Computed values

wurtzite GaN in P63mc, Ge substituting for Ga neighboring a Ga monovacancy, charge +1, spin 3/2, about C1 symmetry, nucleus: Ga with 4 N at 1.93 to 1.94 Å, 3.89 Å from the atom with the most spin, mean of 3 alike | DD-PBE0 on HSE06 geometries (remark: the ground state is unsure) | quadrupole coupling eQVzz/h of ⁶⁹Ga 11.1 MHz | net spin on the atom (in its Voronoi cell) -0.004 electrons